Calculated properties

compound; space group; case; theory; remark; result; experimental value
hcp Hf; P63/mmc; (10-10) surface, 16.6 Å film; PBEsol; doubtful: it includes the strain energy of another functional's geometry; surface energy γ 2.02 J/m2; -
Li4Zn4As3P; #215; Ag substitutional on Zn (Ag_Zn), substitution level 1/8; PBEsol; -; "cell parameter a 5.846 angstrom; average distance from the impurity site to the 4 nearest atoms 2.588 angstrom; change in cell volume per atom 0.902 %"; -
InScSe3; P63/mmc; (11-20) surface, 6.5 Å film; PBE; -; electron affinity (EA) 4.43 eV; -
copper iodide; #156; freestanding sheet, 1L nanosheet; PBEsol+D3(BJ); -; electron affinity (EA) 2.70 eV; CuI (F-43m): electron affinity 3 eV